First-principles data

According to DFT-PBEsol, Sn8PdCu (space group C222) has a formation energy from the elements of -0.16 eV per atom.
According to DFT-PBE, NiPtGe2 (space group Pmn2_1) has a density of electronic states g(E) within roughly 0.2 eV on either side of the Fermi level of 0.332 states/eV per atom.